First-principles data

At the rev-vdW-DF2 level, MoHCp(CO) adsorbed on Mo(110) shows a shortest bond from adsorbate Mo to surface Mo of 2.61 Å, a nearest surface Mo distance from adsorbate C of 2.20 Å, a nearest surface Mo distance from adsorbate O of 2.15 Å, a nearest surface Mo distance from adsorbate H of 1.99 Å, a longest Mo–C bond in the adsorbed species of 2.38 Å and a maximum C–C bond distance in the adsorbate of 1.43 Å.
According to rev-vdW-DF2, MoNBr₂/β-Mo₂N(001) (mixed Mo/N termination) (remark: some starts fell apart, so it may be short-lived) has a shortest bond from adsorbate Mo to surface Mo of 2.73 Å, a nearest surface Mo distance from adsorbate Br of 2.67 Å, a nearest surface Mo distance from adsorbate N of 2.05 Å, a Mo–Br bond length in the adsorbate of 2.55 Å and a Mo–N bond length in the adsorbate of 1.72 Å.